Simulation summary

Task: estimate the PET-OMat-S (machine-learned potential) result for V$_{4}$AlZn$_{5}$ intermetallic (P1, #1).
Answer: volume 14 Å3/atom

Q: What does SCAN give for Al$_{3}$P$_{2}$As (I-4m2, #119) (+1.5% biaxial strain in the (001) plane)?
A: The volume is 22 Å3/atom.

Q: What does r2SCAN+SOC give for scandium hafnium phosphide (ScHfP$_{2}$) (I4$_{1}$/amd, #141)?
A: The volume is 18 Å3/atom.

Q: What does PBEsol give for zinc aluminum boride (ZnAlB$_{4}$) (Immm, #71)?
A: The volume is 9 Å3/atom.